formula; case; functional; remark; ΔE w.r.t. AbA Bc stacking [meV per unit cell]
BP on MoSSe in AbA Ca stacking, MoSSe ordered S-Mo-Se from the bottom; stacking listed bottom to top, anions in uppercase, layers strained to a common in-plane lattice constant; HSE06-D3(BJ) on r2SCAN+rVV10 geometries; "not checked against measurements; sensitive to the layer spacing, which this method didn't relax"; 58.16